Calculated properties

compound; symmetry; case; method; lattice part of the thermal conductivity parallel to c at 300 K (Boltzmann transport theory, HSE06 hybrid DFT) [W m-1 K-1]
ruthenium molybdenum selenide RuMo2Se4; P-1, #2; temperature: 300; HSE06 hybrid DFT; 9.11
Zn2GaO2N; P63mc, #186; temperature: 300; HSE06 hybrid DFT; 41.33
magnesium tin nitride; Pna21, #33; temperature: 300, grain: 1; HSE06 hybrid DFT; 48.93
chromatite (calcium chromate); -; temperature: 300; HSE06 hybrid DFT; 6.03